Computed values

Within r2SCAN ΔSCF on r2SCAN+rVV10 geometries, a surface O atom (bonded to 2 Hf, and to Zr of the adsorbate; 0.1 Å above the adsorbate-free surface's top heavy atom) beside intact adsorbed ZrCl4 on bare (001) surface of monoclinic HfO<sub>2</sub> (adsorption density 0.95 nm⁻²) (remark: its lab check passed, but had no case like this; the surface is metastable, as it has a lower form; partly dissociated, with a bond stretched by over 18%; a bond of the surface opens) is found to have an O 1s core-level binding energy (CLBE, from the surface's pre-adsorption vacuum level, aligned to one measured peak) of 535.58 eV, an O 1s binding energy shift relative to the substrate peak of -0.47 eV, an initial-state component of the O 1s binding energy shift with respect to the substrate line of -0.37 eV and a final-state term of ΔE<sub>B</sub>(O 1s) relative to the substrate peak of -0.10 eV.

antipolar orthorhombic Pbca ZrO<sub>2</sub> with cation fractions of 6.25% germanium and 6.25% titanium (zero stress, one Zr<sub>28</sub>Ge<sub>2</sub>Ti<sub>2</sub>O<sub>64</sub> special quasirandom structure (SQS)) was studied in r2SCAN+rVV10 (remark: not checked against measurements; the polar phase is strongly distorted), where its energy relative to the polar orthorhombic Pca2_1 phase equals 26.0 meV per formula unit.

Within transition-state theory on rev-vdW-DF2//r2SCAN+rVV10, the reaction AsH3(g) → AsH2* + H* (dissociative adsorption; AsH2 goes to the Ga atom and H to the As atom) at two bonded surface atoms (bare Ga and bare As) on clean GaAs(110) surface under +1.5% in-plane strain (cell cross-section 1.39 nm² parallel to the surface) (remark: r2SCAN+rVV10 missed its lab check on barriers) is found to have a log10 r (r in s⁻¹ per free site), from the gas phase at 1 Torr and 400 °C of -2.2, a log10 r (r in s⁻¹ per free site), from the gas phase at 1 Torr and 550 °C of -1.3, a log10 r (r in s⁻¹ per free site), from the gas phase at 1 Torr and 700 °C of -0.6, a log10 k<sub>ads</sub>→TS (k in s⁻¹) at 400 °C of 4.6, a log10 k<sub>ads</sub>→TS (k in s⁻¹) at 550 °C of 6.0 and a log10 k<sub>ads</sub>→TS (k in s⁻¹) at 700 °C of 7.0.

Within LAK on r2SCAN geometries, an O atom (bonded to 1 In and 2 Ga; 3.37 Å from the defect) at an O vacancy (charge 0; the missing O was bonded to 2 In, 1 Ga and 1 Zn; nearest metals Zn at 1.5 Å, Ga at 1.7 Å, In at 2.2 Å, In at 2.7 Å and In at 3.2 Å) in amorphous indium gallium zinc oxide with an atomic ratio of In:Ga:Zn = 3:2:1 (remark: such values missed their lab check; a learned potential made the glass) is found to have a nuclear quadrupole coupling constant C_Q of ¹⁷O of 5.53 MHz.

An ordered monolayer of C6H6O (R-OH → RO* + H*, R = phenyl, H* on a surface anion) on clean rutile TiO<sub>2</sub>(110) slab was studied in optB88-vdW on rev-vdW-DF2 geometries (remark: not checked against measurements; sensitive to the slab's thickness; a small difference, which magnifies errors), where its differential reaction energy per molecule from 2.61 to 3.49 molecules/nm² (negative = favorable) equals -1.5 eV.

Within HSE06 on r2SCAN+rVV10 geometries, vacancy-compensated Al-doped Pca2₁ HfO<sub>2</sub>, Al on 12.5% of cation sites and vacancies on 3.12% of O sites (film constrained in plane to the (001) net of the polar phase, biaxially strained by 0%, own lowest-energy orientation, alloy modeled by one Hf<sub>28</sub>Al<sub>4</sub>O<sub>62</sub> SQS) (remark: not checked against measurements; a more distorted form of the stress-free polar phase is lower) is found to have a highest occupied level relative to that of the polar Pca2_1 film, aligned at the anions of 0.00 eV and a conduction-band-minimum shift from the polar Pca21 film's value, anion-aligned of 0.00 eV.

Within rev-vdW-DF2, an ordered monolayer of the carboxylic acid C7H6O2 (R-COOH → RCOO* + H*, R = phenyl, H* on a surface anion) on clean rutile SnO<sub>2</sub>(110) slab (2-molecule cell, 3.11 molecules/nm²) (remark: this kind of calculation missed its lab check; sensitive to the slab's thickness; such tilts were far too large) is found to have an average tilt of the tails away from the perpendicular to the surface of 23 °.

Within r2SCAN+rVV10, Mg-Ti co-doped wurtzite AlN with 8.33% Mg and 8.33% Ti on the cation sites ((0001) film, biaxial strain ε = -1%, one quasi-random cation arrangement in an Al<sub>40</sub>Mg<sub>4</sub>Ti<sub>4</sub>N<sub>48</sub> cell) is found to have a mean interatomic distance from Mg to its bonded neighbors of 2.030 angstrom.

Cl<sub>i</sub> in ordered Ga<sub>0.875</sub>Al<sub>0.125</sub>As in F-43m (atomically ordered alloy) was studied in DD-RSH-CAM (remark: a lower state may be missing; this method missed its lab check), where its most positive stable charge state equals 1 e and its lowest value of q among the stable charge states equals -1 e.

Within r2SCAN+rVV10, a gain peak (mostly the symmetric C-H stretch of CH3 bonded to Ga) in the infrared difference spectrum (after less before, reacting groups only, field normal to the surface, 20 cm-1 line width) of the step O-GaMe2* + H2O → O-GaMe(OH)* + CH4 (earlier: GaMe3 binds at O-H and loses Me as CH4) on amorphous InGaZnO4 with 6.9 OH per nm² (1.2 nm² cell) (remark: such values missed their lab check in r2SCAN+rVV10; one small patch, and a learned potential made the glass; the product may have lower forms) is found to have a harmonic vibrational wavenumber ν̃ of 3035 cm^-1.

Within rev-vdW-DF2//r2SCAN+rVV10, the etch step (*Ge)(*GeF)(*Si)SiF → (*Ge)(*Si)SiF2 + *Ge (F moving from its neighbour; once the site has reacted with 1 F2) on bare Si<sub>0.5</sub>Ge<sub>0.5</sub>(100) with buckled dimers (p(2×2)) (computational cell spanning 1.22 nm² in the surface plane) (remark: r2SCAN+rVV10 missed its lab check on barriers; one random arrangement of the alloy) is found to have an activation barrier of 0.96 eV and an E<sub>a</sub>,rev of 0.97 eV.

Within HSE06-D3(BJ)//r2SCAN+rVV10, the etch step (*Si)SiF3 + F2(g) → *SiF + SiF4(g) (F2 breaking the last Si-Si back bond; once the site has reacted with 2 HF) on Si(110), with one H on each top Si atom (1.25 nm² cell) (remark: not checked against measurements; may include the relief of strain in an etched pit) is found to have a relative energy of the separated products (separated reactants = 0) of -8.93 eV.

Within HSE06 hybrid DFT, Si<sub>Ga</sub>–V<sub>P</sub> in zincblende GaP (Q = +1, S = 1/2, point group ~Cs) (remark: this charge is never the stable one) is found to have a total spin population on the Ga atoms of 0.31 electrons, a total spin population on the P atoms of 0.31 electrons and a total spin population on the Si atoms of 0.38 electrons.

An O atom (in C12H10Co2O6; bonded to C; one of 4 alike) of reacted dicobalt hexacarbonyl tert-butylacetylene (rearranged) on bare monoclinic ZrO2(-111) (coverage 0.75 per nm²) was studied in r2SCAN ΔSCF on r2SCAN+rVV10 geometries (remark: its lab check passed, but had no case like this; other products may be lower; less sure, as electrons probably drifted into a level that the hole pulls down), where its O 1s core-level binding energy (CLBE, from the surface's pre-adsorption vacuum level, aligned to one measured peak) equals 538.98 eV, its O 1s binding energy shift relative to the substrate peak equals 3.83 eV and its final-state term of ΔE<sub>B</sub>(O 1s) relative to the substrate peak equals 0.75 eV.

Within rev-vdW-DF2//r2SCAN+rVV10, the etch step *In + *PH2 + HBr(g) → *In-Br + PH3(g) (HBr turning PH2 into PH3; once the site has reacted with 2 HBr) on InP (110) surface, no adsorbates (simulation cell with a 1.47 nm² cross-section parallel to the surface) (remark: not checked against measurements; a better way to the gas may need less; the reference surface relaxed to a lower form) is found to have an energy to desorb the gaseous product of 1.02 eV.

gaseous Ta(CH2SiMe3)Cl4 (name: tetrachloro(trimethylsilylmethyl)tantalum) was studied in B2GP-PLYP-D3(BJ)//ωB97X-D3(BJ) (remark: not checked against measurements; the ion is at best metastable), where its adiabatic ionization energy equals 9.05 eV.